compound	space group	case	method	remark	result
InGaZnO4	P2/m	F on O's site next to Li on Zn's site, Ga and Zn ordered in rows, charge +2, spin 1, on the O site with 3 In and 1 Zn at a mean 2.12 Å, about C1 symmetry, nucleus: Li with 4 O at 1.87 to 2.11 Å and 1 F at 2.04 Å, part of the defect, 1.96 Å from the atom with the most spin	DD-PBE0 on HSE06 geometries	-	isotropic ⁷Li hyperfine coupling a -2.78 MHz; axial ⁷Li hyperfine coupling b (A∥ = a + 2b) 1.54 MHz; quadrupole coupling eQVzz/h of ⁷Li 0.13 MHz; net spin on the atom (in its Voronoi cell) -0.007 electrons
Tl at the fcc Au Σ7 (321)[-111] symmetric tilt GB	-	1 solute atom per 0.95 nm²	DFT (PBEsol)	only its sign in r2SCAN was checked against measurements	Rice-Wang change in the work of separation per solute atom (negative if embrittling) (solute left where the cleavage finds it) -0.73 eV
rutile SnO2	P42/mnm	H_i–N_O complex, charge 0, atom: N with 1 H at 1.03 Å, 3 Sn at 2.10 to 2.12 Å and 1 O at 2.69 Å, part of the defect	r2SCAN meta-GGA	-	Bader charge of N (ground state) -1.48 e
gaseous BMeCl	-	name: chloro(methyl)boron	r2SCAN-D4//ωB97X-D3(BJ)	not checked against measurements	vertical ionization energy 8.15 eV; vertical electron affinity 0.00 eV; adiabatic electron affinity 0.37 eV; anion vertical detachment energy 0.89 eV